Interstitial Fe at the coherent twin boundary on (111) in germanium (Ge) [Fd$\bar{3}$m] (q = 0, with respect to the lowest-energy site in the bulk) was studied in HSE06 on r2SCAN geometries (VASP) (remark: not checked against measurements), where its site energy ΔE for 6-fold Ge coordination, 0.0 Å from the central plane of the planar defect equals -0.048 eV.
Within PBEsol on rescaled r2SCAN geometries (VASP), B on Ga's site at the antiphase boundary on (110) in GaAs [F-43m] (after sliding sideways from the ideal structure, charge 0, relative to its site in the bulk) (remark: not checked against measurements; the reference site may not be converged) is found to have an E$_{site}$ at d = 0.9 Å from the fault center (neighbors: 1 Ga, 3 As) of -0.198 eV and a site energy ΔE for 4-fold As coordination, 3.0 Å from the central plane of the planar defect of 0.088 eV.